{"compound": "K2CdGeSeS3", "space_group": "Cm", "method": "HSE06", "average distance between Se and its 2 nearest neighbours [Å]": 2.536, "average distance between S and its 2 nearest neighbours [Å]": 2.411}
{"compound": "NiSe₄S₂F₂", "space_group": "No. 8", "method": "rev-vdW-DF2", "average distance between Se and its 2 nearest neighbours [Å]": 2.336}
{"compound": "Si8SeS3", "space_group": "Cm", "method": "r²SCAN+rVV10", "average distance between Se and its 2 nearest neighbours [Å]": 2.316, "average distance between S and its 2 nearest neighbours [Å]": 2.184}
{"compound": "Ge₄Se₇O", "space_group": "No. 1", "method": "HSE06", "average distance between Se and its 2 nearest neighbours [Å]": 2.368}
{"compound": "Ga2Al2Te5Se", "space_group": "P1", "method": "HSE06", "average distance between Se and its 2 nearest neighbours [Å]": 2.455}